First-principles data

crystal	space group	case	functional	result	measured
Re$_2$W$_2$TiC$_4$	#166	spin polarisation off	r²SCAN	density 14.27 g/cm³; cohesive energy 7.56 eV/atom; states at Fermi level 0.413 per eV per atom	-
Ti$_2$Al$_2$O$_7$	#12	-	r²SCAN	density 3.57 g/cm³; energy above competing phases 70 meV/atom; cohesive energy 6.56 eV/atom	-
ZnMnSrGe$_2$	#119	-	r²SCAN	density 5.80 g/cm³; cohesive energy 3.32 eV/atom; states at Fermi level 0.365 per eV per atom	-
Fe$_9$S$_8$	#225	-	r²SCAN	density 4.37 g/cm³; energy above competing phases 35 meV/atom; cohesive energy 4.34 eV/atom; states at Fermi level 0.25 per eV per atom	-
CsCrF4	C2/c	-	r²SCAN+U	density 3.75 g/cm³; energy above competing phases 37 meV/atom	-
Cs2HgI4	Pnma	-	r²SCAN+rVV10	density 4.83 g/cm³; energy above competing phases 11 meV/atom; cohesive energy 2.35 eV/atom	-
PbMnCa	#129	-	r²SCAN	density 6.44 g/cm³; energy above competing phases 6 meV/atom; cohesive energy 3.14 eV/atom	-
(H$_3$O)Cl·H$_2$O	#8	-	r²SCAN+rVV10	density 1.62 g/cm³; cohesive energy 3.35 eV/atom	HCl(H2O)2 (solid, P21/c): density 1.46 g/cm³
Mn$_2$CaSrO$_6$	#31	-	r²SCAN+U	density 5.19 g/cm³; energy above competing phases 42 meV/atom	-
TaLiAs$_2$	#122	-	r²SCAN+rVV10	density 5.63 g/cm³; energy above competing phases 482 meV/atom; cohesive energy 4.22 eV/atom	-
Sr4NI5	C2/m	-	r²SCAN	density 4.43 g/cm³; energy above competing phases 65 meV/atom; cohesive energy 3.45 eV/atom	-
tin(II) sulfide (SnS)	#109	-	PBE	density 4.86 g/cm³; energy above competing phases 193 meV/atom; cohesive energy 3.38 eV/atom; states at Fermi level 0.12 per eV per atom	SnS (Pnma): cohesive energy 682 kJ/mol (heats of formation); SnS (orthorhombic, Pnma): density 5.08 g/cm³
NaNiSn	P4/nmm	-	r²SCAN	density 5.04 g/cm³; energy above competing phases 79 meV/atom; cohesive energy 3.14 eV/atom; states at Fermi level 0.35 per eV per atom	-
RuNiLa$_2$O$_6$	#148	-	r²SCAN	density 7.29 g/cm³; energy above competing phases 9 meV/atom; cohesive energy 6.09 eV/atom	-
ZnHgCa	#187	-	r²SCAN	density 7.31 g/cm³; states at Fermi level 0.482 per eV per atom	-
SnHgAg$_2$Se$_4$	#31	-	r²SCAN+rVV10	density 6.39 g/cm³; energy above competing phases 14 meV/atom; cohesive energy 2.93 eV/atom	density 6.523 g/cm³ (orthorhombic, calculated from X-ray cell)
half-Heusler HfPtGe	F-43m	-	PBE	density 12.55 g/cm³; energy above competing phases -176 meV/atom; cohesive energy 6.18 eV/atom	-
A-site-ordered perovskite Fe$_4$Cu$_3$YO$_{12}$	-	-	r²SCAN	density 5.98 g/cm³; energy above competing phases 8 meV/atom; cohesive energy 5.01 eV/atom; states at Fermi level 0.18 per eV per atom	-
VAl$_2$BeO$_6$	#2	-	r²SCAN+U	density 3.83 g/cm³; energy above competing phases 73 meV/atom	-
Cr$_4$AgTl$_3$O$_{14}$	#15	-	r²SCAN+rVV10	density 5.77 g/cm³; energy above competing phases -6 meV/atom; cohesive energy 4.55 eV/atom	-
WMoCr2Rh6	P21/m	-	r²SCAN	density 11.95 g/cm³; energy above competing phases 36 meV/atom; cohesive energy 5.50 eV/atom; states at Fermi level 0.73 per eV per atom	-
fcc niobium dihydride	-	-	r²SCAN	density 6.71 g/cm³; energy above competing phases -132 meV/atom; cohesive energy 3.97 eV/atom; states at Fermi level 0.31 per eV per atom	cohesive energy 4.13 eV per atom
MnVB$_2$O$_6$	#2	-	r²SCAN+U	density 3.97 g/cm³; energy above competing phases 29 meV/atom	-
antiperovskite ZnNi$_3$N	-	-	r²SCAN	density 8.21 g/cm³; energy above competing phases -67 meV/atom; cohesive energy 4.22 eV/atom; states at Fermi level 0.48 per eV per atom	-